Calculated properties

Crystal; Space group; System; Theory; Surface energy γ [J m⁻²]
CsCl-type RhMn(111) surface; -; top layer half a plane of Rh, then Mn; r2SCAN; 2.25
YbLiAs(001) surface; Pnma, #62; top layer Li, then As; r2SCAN; 1.06
low-temperature 4H-strontium manganite(001) surface; -; top layer half a plane of SrO, then O and Mn; r2SCAN+U; 1.54
Tl2PdSe2; Pbam; (110) surface, ending in Tl over Se; r2SCAN+rVV10; 0.47
AgLaTeS(10-17) surface; R-3m, #166; top layer S, then Te; r2SCAN+rVV10; 0.50
CrV2S4; C2/m; (20-1) surface, ending in S over VS; r2SCAN; 0.44
Y5Sb3(0001) surface; P63/mcm, #193; top layer half a plane of Y, then Y3Sb3; r2SCAN+rVV10; 1.09
Heusler SnTiFe2(111) surface; -; top layer half a plane of Sn, then Fe; r2SCAN; 1.94
PtSi; P4/nmm; (110) surface, ending in PtSi over PtSi; r2SCAN; 0.73
LiK3P2O7(010) surface; C2221, #20; top layer Li, then half a plane of K and 2 O; r2SCAN; 0.49
TmMo6Se8; R-3; (01-12) surface, ending in Se over Se and Mo; r2SCAN; 0.58
ullmannite-type IrBiSe(100) surface; -; top layer BiSe, then Ir; r2SCAN; 0.98